Calculated properties

amorphous phase of In-Ga-Zn-O with 3:2:1 cation stoichiometry, Ga atom (bonded to 4 O; 3.44 Å from the defect) at interstitial H (charge -1; as H on metal; nearest metals Zn at 1.8 Å, In at 1.8 Å, In at 2.7 Å, Zn at 3.3 Å and Zn at 3.3 Å) | r2SCAN (remark: such values missed their lab check; a learned potential made the glass; usually not the lowest form at this charge) | ⁷¹Ga quadrupole coupling C_Q (eQV_zz/h): 22.1 MHz | asymmetry parameter of the nuclear quadrupole interaction: 0.45
amorphous phase of In-Ga-Zn-O with 1:3:6 cation stoichiometry, Ga atom (bonded to 4 O; 3.92 Å from the defect) at interstitial H (charge +1; as a hydroxyl; nearest metals Zn at 2.3 Å, Zn at 2.4 Å, Zn at 2.5 Å, Zn at 2.6 Å and In at 2.8 Å) | LAK on r2SCAN geometries (remark: such values missed their lab check; a learned potential made the glass; includes a lasting rearrangement of the glass; the sign means little, as η is near 1) | ⁷¹Ga quadrupole coupling C_Q (eQV_zz/h): 14.8 MHz
non-crystalline In-Ga oxide of metal composition In:Ga = 1:5, Ga atom (bonded to 4 O at 1.82 to 1.87 Å) (the higher in coupling of 2 such), defect-free, quenched sample 3 | LAK on r2SCAN geometries (remark: such values missed their lab check; a learned potential made the glass) | ⁷¹Ga quadrupole coupling C_Q (eQV_zz/h): 12.5 MHz
amorphous phase of In-Ga-Zn-O with 10:1:1 cation stoichiometry, Ga atom (bonded to 5 O at 1.91 to 2.02 Å), defect-free, quenched sample 6 | r2SCAN with semicore states (remark: such values missed their lab check; a learned potential made the glass; the sign means little, as η is near 1) | ⁷¹Ga quadrupole coupling C_Q (eQV_zz/h): 20.4 MHz
amorphous form of Ga2O3, Ga atom (bonded to 4 O; 3.58 Å from the defect) at an O vacancy holding one H (charge -1; as H on metal; the missing O was bonded to 3 Ga; nearest metals Ga at 1.7 Å, Ga at 1.7 Å, Ga at 2.0 Å, Ga at 3.3 Å and Ga at 3.3 Å) | HSE06 on r2SCAN geometries (remark: such values missed their lab check; a learned potential made the glass; metals trap two of the electrons; the sign means little, as η is near 1) | ⁷¹Ga quadrupole coupling C_Q (eQV_zz/h): 10.7 MHz
non-crystalline Ga-Zn oxide of metal composition Ga:Zn = 2:1, Ga atom (bonded to 4 O at 1.81 to 1.86 Å) (the lower in coupling of 2 such), defect-free, quenched sample 5 | LAK on r2SCAN geometries (remark: such values missed their lab check; a learned potential made the glass) | ⁷¹Ga quadrupole coupling C_Q (eQV_zz/h): -16.1 MHz
amorphous In-Ga oxide (In:Ga = 1:2), Ga atom (neighbours O at 1.85, 1.96, 2.03 and 2.04 Å; H at 1.75 Å; nearest metal Ga at 2.94 Å; 1.75 Å from the defect) at an O vacancy holding two H (charge +2; as one H on metal and a hydroxyl; the missing O was bonded to 1 In and 2 Ga; nearest metals Ga at 1.9 Å, In at 2.2 Å, Ga at 2.5 Å, Ga at 2.8 Å and Ga at 3.6 Å) | LAK on r2SCAN geometries (remark: such values missed their lab check; a learned potential made the glass) | ⁷¹Ga quadrupole coupling C_Q (eQV_zz/h): 21.7 MHz | asymmetry parameter of the nuclear quadrupole interaction: 0.71
non-crystalline In-Ga oxide of metal composition In:Ga = 1:1, Ga atom (bonded to 4 O at 1.82 to 1.95 Å), defect-free, quenched sample 5 | r2SCAN with semicore states (remark: such values missed their lab check; a learned potential made the glass) | ⁷¹Ga quadrupole coupling C_Q (eQV_zz/h): 27.3 MHz
non-crystalline Ga-Zn oxide of metal composition Ga:Zn = 1:2, Ga atom (bonded to 4 O; 3.05 Å from the defect) at an O vacancy with one H 3.9 Å away (charge -1; as H on metal; the missing O was bonded to 1 Ga and 3 Zn; the metals nearest to the vacant site are Zn at 1.5 Å, Zn at 1.6 Å, Zn at 1.8 Å, Zn at 2.0 Å and Zn at 3.3 Å) | r2SCAN (remark: such values missed their lab check; a learned potential made the glass; metals trap two of the electrons, and in HSE06 such forms are almost never as stable as charge +1) | ⁷¹Ga quadrupole coupling C_Q (eQV_zz/h): 17.5 MHz | asymmetry parameter of the nuclear quadrupole interaction: 0.68
amorphous phase of In-Ga-Zn-O with 1:2:1 cation stoichiometry, Ga atom (bonded to 4 O; 3.25 Å from the defect) at an O vacancy holding two H (charge 0; as two H on metals; the missing O was bonded to 2 Ga and 1 Zn; nearest metals Ga at 1.7 Å, Zn at 2.6 Å, Ga at 2.6 Å, Ga at 3.1 Å and Ga at 3.1 Å) | HSE06 on r2SCAN geometries (remark: such values missed their lab check; a learned potential made the glass; includes a lasting rearrangement of the glass) | ⁷¹Ga quadrupole coupling C_Q (eQV_zz/h): 11.5 MHz
amorphous Ga-Zn oxide (Ga:Zn = 5:1), Ga atom (bonded to 4 O; 3.55 Å from the defect) at an O vacancy holding one H (charge -1; as H on metal; the missing O was bonded to 3 Ga; nearest metals Ga at 1.6 Å, Ga at 1.7 Å, Ga at 2.1 Å, Ga at 3.2 Å and Ga at 3.6 Å) | LAK on r2SCAN geometries (remark: such values missed their lab check; a learned potential made the glass; metals trap two of the electrons) | ⁷¹Ga quadrupole coupling C_Q (eQV_zz/h): 17.6 MHz
amorphous phase of In-Ga-Zn-O with 1:4:1 cation stoichiometry, Ga atom (bonded to 5 O at 1.84 to 2.12 Å), defect-free, quenched sample 6 | LAK on r2SCAN geometries (remark: such values missed their lab check; a learned potential made the glass; the sign means little, as η is near 1) | ⁷¹Ga quadrupole coupling C_Q (eQV_zz/h): 16.3 MHz